First-principles data

Formula & System & Theory & Remark & Quadrupole coupling C_Q of ¹⁷O [MHz] & Field-gradient asymmetry η \\
\hline
amorphous InGaZnO$_{4}$ & O atom (bonded to 1 In, 1 Ga and 2 Zn; 2.64 Å from the defect) at an O vacancy holding two H (charge 0; as two H on metals; the missing O was bonded to 1 Ga and 3 Zn; nearest metals Zn at 1.7 Å, Zn at 1.9 Å, Zn at 2.5 Å, Ga at 3.1 Å and In at 3.4 Å) & r²SCAN & such values missed their lab check; a learned potential made the glass; the sign means little, as η is near 1 & -1.91 & 0.93 \\